First-principles data

## amorphous In-Ga-Zn oxide (In:Ga:Zn = 1:4:1), O atom (bonded to 3 Ga at 1.83 to 1.90 Å), defect-free, quenched sample 5
HSE06 on r2SCAN geometries results
remark: such values missed their lab check; a learned potential made the glass
¹⁷O quadrupole coupling constant (C_Q): 5.85 MHz

## a-Ga$_2$O$_3$, O atom (bonded to 3 Ga; 3.31 Å from the defect) at an O vacancy holding one H (charge +1; as H on metal; the missing O was bonded to 3 Ga; nearest metals Ga at 1.9 Å, Ga at 2.0 Å, Ga at 2.4 Å, Ga at 2.8 Å and Ga at 3.6 Å)
HSE06 on r2SCAN geometries results
remark: such values missed their lab check; a learned potential made the glass
¹⁷O quadrupole coupling constant (C_Q): 6.69 MHz

## amorphous Ga-Zn-O with Ga:Zn = 2:1, O atom (bonded to 2 Ga and 1 Zn; 2.78 Å from the defect) at an O vacancy (charge 0; the missing O was bonded to 2 Ga and 1 Zn; nearest metals Ga at 1.5 Å, Ga at 1.6 Å, Zn at 3.3 Å, Ga at 3.3 Å and Ga at 3.5 Å)
HSE06 on r2SCAN geometries results
remark: such values missed their lab check; a learned potential made the glass
¹⁷O quadrupole coupling constant (C_Q): 5.66 MHz

## amorphous Ga-Zn-O with Ga:Zn = 5:1, O atom (bonded to 3 Ga; 2.50 Å from the defect) at an O vacancy with one H 2.0 Å away (charge -1; as H on metal; the missing O was bonded to 3 Ga; the metals nearest to the vacant site are Ga at 1.2 Å, Ga at 1.5 Å, Ga at 2.9 Å, Ga at 3.3 Å and Ga at 3.5 Å)
DFT-r2SCAN results
remark: such values missed their lab check; a learned potential made the glass; metals trap two of the electrons; includes a lasting rearrangement of the glass; the sign means little, as η is near 1
¹⁷O quadrupole coupling constant (C_Q): -5.04 MHz
quadrupolar asymmetry parameter η$_Q$: 0.95

## non-crystalline In–Ga–Zn oxide with [In]:[Ga]:[Zn] = 3:2:1, O atom (bonded to 2 In and 1 Ga; 2.99 Å from the defect) at an O vacancy holding one H (charge -1; as H on metal; the missing O was bonded to 2 In, 1 Ga and 1 Zn; nearest metals Zn at 1.8 Å, Ga at 2.0 Å, In at 2.2 Å, In at 2.6 Å and In at 3.3 Å)
LAK on r2SCAN geometries results
remark: such values missed their lab check; a learned potential made the glass; it may ionize in a larger cell; metals trap two of the electrons, and in HSE06 such forms are almost never as stable as charge +1; includes a lasting rearrangement of the glass
¹⁷O quadrupole coupling constant (C_Q): 4.55 MHz

## non-crystalline In–Ga–Zn oxide with [In]:[Ga]:[Zn] = 2:3:1, O atom (bonded to 1 In, 1 Ga and 1 Zn; 2.73 Å from the defect) at an O vacancy (charge 0; the missing O was bonded to 3 In; nearest metals In at 1.4 Å, In at 2.1 Å, In at 2.2 Å, Ga at 3.1 Å and Zn at 3.3 Å)
LAK on r2SCAN geometries results
remark: such values missed their lab check; a learned potential made the glass
¹⁷O quadrupole coupling constant (C_Q): 4.89 MHz

## amorphous In-Zn-O with In:Zn = 1:2, O atom (bonded to 1 In and 2 Zn; to 1 In and 3 Zn without the defect; 2.19 Å from the defect) at an O vacancy (charge 0; the missing O was bonded to 1 In and 3 Zn; nearest metals Zn at 1.7 Å, Zn at 1.8 Å, In at 2.2 Å, Zn at 2.7 Å and In at 3.0 Å)
HSE06 on r2SCAN geometries results
remark: such values missed their lab check; a learned potential made the glass; it may ionize in a larger cell; includes a lasting rearrangement of the glass
¹⁷O quadrupole coupling constant (C_Q): 4.18 MHz

## amorphous Ga-Zn-O with Ga:Zn = 1:1, O atom (bonded to 2 Ga and 2 Zn; 3.03 Å from the defect) at an O vacancy holding one H (charge +1; as H on metal; the missing O was bonded to 1 Ga and 2 Zn; nearest metals Zn at 1.6 Å, Zn at 1.9 Å, Ga at 2.8 Å, Ga at 3.2 Å and Ga at 3.4 Å)
DFT-r2SCAN results
remark: such values missed their lab check; a learned potential made the glass; includes a lasting rearrangement of the glass; the sign means little, as η is near 1
¹⁷O quadrupole coupling constant (C_Q): 3.03 MHz
quadrupolar asymmetry parameter η$_Q$: 0.93

## non-crystalline In–Ga–Zn oxide with [In]:[Ga]:[Zn] = 2:1:1, O atom (bonded to 2 In and 2 Zn; 3.33 Å from the defect) at an O vacancy (charge +2; the missing O was bonded to 1 In, 2 Ga and 1 Zn; nearest metals In at 1.9 Å, Ga at 2.2 Å, Zn at 2.2 Å, Ga at 2.3 Å and Zn at 2.9 Å)
DFT-r2SCAN results
remark: such values missed their lab check; a learned potential made the glass
¹⁷O quadrupole coupling constant (C_Q): 3.37 MHz
quadrupolar asymmetry parameter η$_Q$: 0.79

## amorphous In-Ga-O with In:Ga = 1:1, O atom (bonded to 3 Ga at 1.86 to 1.91 Å), defect-free quenched configuration #8
HSE06 on r2SCAN geometries results
remark: such values missed their lab check; a learned potential made the glass
¹⁷O quadrupole coupling constant (C_Q): 6.67 MHz

## non-crystalline In–Ga–Zn oxide with [In]:[Ga]:[Zn] = 3:1:1, O atom (bonded to 3 In and 1 Zn; 2.64 Å from the defect) at an O vacancy holding one H (charge +1; as H on metal; the missing O was bonded to 2 In and 2 Zn; nearest metals Zn at 1.7 Å, Zn at 1.8 Å, In at 2.5 Å, In at 2.7 Å and Zn at 3.6 Å)
LAK on r2SCAN geometries results
remark: such values missed their lab check; a learned potential made the glass
¹⁷O quadrupole coupling constant (C_Q): 1.45 MHz

## amorphous Ga-Zn-O with Ga:Zn = 1:2, O atom (bonded to 1 Ga and 2 Zn; to 2 Ga and 1 Zn without the defect; 1.80 Å from the defect) at an O vacancy with one H 3.8 Å away (charge -1; as H on metal; the missing O was bonded to 2 Ga and 1 Zn; the metals nearest to the vacant site are Zn at 1.7 Å, Ga at 1.8 Å, Zn at 2.1 Å, Zn at 2.4 Å and Zn at 2.8 Å)
LAK on r2SCAN geometries results
remark: such values missed their lab check; a learned potential made the glass; metals trap two of the electrons, and in HSE06 such forms are almost never as stable as charge +1; the sign means little, as η is near 1
¹⁷O quadrupole coupling constant (C_Q): 3.57 MHz

## amorphous In-Zn-O with In:Zn = 2:1, O atom (bonded to 2 In and 2 Zn; 3.71 Å from the defect) at an O vacancy with one H 3.3 Å away (charge -1; as H on metal; the missing O was bonded to 3 In and 1 Zn; the metals nearest to the vacant site are In at 1.8 Å, In at 1.9 Å, In at 2.0 Å, In at 3.4 Å and In at 3.5 Å)
LAK on r2SCAN geometries results
remark: such values missed their lab check; a learned potential made the glass; metals trap two of the electrons, and in HSE06 such forms are almost never as stable as charge +1
¹⁷O quadrupole coupling constant (C_Q): 3.19 MHz

## amorphous In-Ga-O with In:Ga = 1:5, O atom (bonded to 3 Ga; 3.38 Å from the defect) at interstitial H (charge -1; as a hydroxyl; nearest metals Ga at 2.3 Å, Ga at 2.5 Å, Ga at 2.6 Å, Ga at 2.7 Å and Ga at 2.7 Å)
HSE06 on r2SCAN geometries results
remark: such values missed their lab check; a learned potential made the glass; metals trap two of the electrons, and in HSE06 such forms are almost never as stable as charge +1; includes a lasting rearrangement of the glass
¹⁷O quadrupole coupling constant (C_Q): 6.11 MHz

## non-crystalline In–Ga–Zn oxide with [In]:[Ga]:[Zn] = 5:1:6, O atom (bonded to 1 In and 3 Zn; 2.93 Å from the defect) at an O vacancy with one H 2.7 Å away (charge -1; as H on metal; the missing O was bonded to 1 In, 1 Ga and 1 Zn; the metals nearest to the vacant site are Ga at 1.6 Å, Zn at 1.7 Å, In at 2.3 Å, Zn at 3.2 Å and Zn at 3.7 Å)
DFT-r2SCAN results
remark: such values missed their lab check; a learned potential made the glass; it may ionize in a larger cell; metals trap two of the electrons, and in HSE06 such forms are almost never as stable as charge +1
¹⁷O quadrupole coupling constant (C_Q): 1.33 MHz
quadrupolar asymmetry parameter η$_Q$: 0.49

## amorphous In-Ga-O with In:Ga = 1:2, O atom (bonded to 2 In and 1 Ga; 3.25 Å from the defect) at interstitial H (charge -1; as a hydroxyl; nearest metals Ga at 2.5 Å, In at 2.6 Å, Ga at 2.8 Å, In at 2.9 Å and Ga at 2.9 Å)
DFT-r2SCAN results
remark: such values missed their lab check; a learned potential made the glass; metals trap two of the electrons, and in HSE06 such forms are almost never as stable as charge +1; includes a lasting rearrangement of the glass
¹⁷O quadrupole coupling constant (C_Q): -2.99 MHz
quadrupolar asymmetry parameter η$_Q$: 0.72

## a-InGaZnO$_4$, O atom (bonded to 2 In and 2 Zn; 2.98 Å from the defect) at an O vacancy with one H 2.2 Å away (charge -1; as H on metal; the missing O was bonded to 1 In, 1 Ga and 1 Zn; the metals nearest to the vacant site are In at 1.6 Å, Ga at 1.7 Å, Zn at 2.5 Å, Zn at 2.7 Å and Ga at 3.7 Å)
DFT-r2SCAN results
remark: such values missed their lab check; a learned potential made the glass; metals trap two of the electrons, and in HSE06 such forms are almost never as stable as charge +1; the sign means little, as η is near 1
¹⁷O quadrupole coupling constant (C_Q): 1.04 MHz
quadrupolar asymmetry parameter η$_Q$: 0.92

## a-In$_2$O$_3$, O atom (bonded to 5 In at 2.13 to 2.54 Å), defect-free quenched configuration #5
HSE06 on r2SCAN geometries results
remark: such values missed their lab check; a learned potential made the glass; the sign means little, as η is near 1
¹⁷O quadrupole coupling constant (C_Q): 3.34 MHz

## non-crystalline In–Ga–Zn oxide with [In]:[Ga]:[Zn] = 1:1:2, O atom (bonded to 2 In and 2 Zn; 2.61 Å from the defect) at an O vacancy (charge +2; the missing O was bonded to 4 In; nearest metals In at 2.3 Å, In at 2.4 Å, In at 2.4 Å, Zn at 2.8 Å and In at 3.3 Å)
HSE06 on r2SCAN geometries results
remark: such values missed their lab check; a learned potential made the glass; includes a lasting rearrangement of the glass
¹⁷O quadrupole coupling constant (C_Q): 3.09 MHz

## non-crystalline In–Ga–Zn oxide with [In]:[Ga]:[Zn] = 2:1:2, O atom (bonded to 3 In and 1 Zn; 3.95 Å from the defect) at interstitial H (charge -1; as H on metal; nearest metals Zn at 1.6 Å, In at 1.9 Å, Ga at 3.4 Å, Zn at 3.5 Å and Zn at 3.5 Å)
HSE06 on r2SCAN geometries results
remark: such values missed their lab check; a learned potential made the glass; usually not the lowest form at this charge
¹⁷O quadrupole coupling constant (C_Q): -2.72 MHz

## amorphous In-Ga-O with In:Ga = 2:1, O atom (bonded to 4 In at 2.11 to 2.44 Å), defect-free quenched configuration #8
DFT-r2SCAN results
remark: such values missed their lab check; a learned potential made the glass
¹⁷O quadrupole coupling constant (C_Q): 2.73 MHz
quadrupolar asymmetry parameter η$_Q$: 0.45

## amorphous In-Zn-O with In:Zn = 1:3, O atom (bonded to 1 In and 3 Zn; 2.99 Å from the defect) at an O vacancy holding one H (charge -1; as H on metal; the missing O was bonded to 1 In and 3 Zn; nearest metals In at 1.7 Å, Zn at 1.9 Å, Zn at 2.0 Å, Zn at 2.2 Å and Zn at 3.1 Å)
LAK on r2SCAN geometries results
remark: such values missed their lab check; a learned potential made the glass; it may ionize in a larger cell; metals trap two of the electrons, and in HSE06 such forms are almost never as stable as charge +1
¹⁷O quadrupole coupling constant (C_Q): -1.92 MHz

## amorphous In-Ga-O with In:Ga = 3:1, O atom (bonded to 2 In and 2 Ga at 1.89 to 2.32 Å), defect-free quenched configuration #6
HSE06 on r2SCAN geometries results
remark: such values missed their lab check; a learned potential made the glass; the sign means little, as η is near 1
¹⁷O quadrupole coupling constant (C_Q): -2.31 MHz

## non-crystalline In–Ga–Zn oxide with [In]:[Ga]:[Zn] = 2:2:1, O atom (bonded to 2 In and 1 Zn; to 2 In and 2 Zn without the defect; 1.80 Å from the defect) at interstitial H (charge +1; as a hydroxyl; nearest metals In at 2.7 Å, Zn at 2.9 Å, In at 3.0 Å, Zn at 3.0 Å and In at 3.0 Å)
HSE06 on r2SCAN geometries results
remark: such values missed their lab check; a learned potential made the glass; includes a lasting rearrangement of the glass
¹⁷O quadrupole coupling constant (C_Q): 3.82 MHz